Simulation summary

With DFT-LDA, we obtain for FePtNi(11-20) (space group P3m1) (6.7 Å film) a net moment of 1.33 μB per atom.
With DFT (r2SCAN), we obtain for the (11-20) surface of Tl2VCS (space group P-6m2) (5.2 Å film) a net moment of 0.20 μB per atom.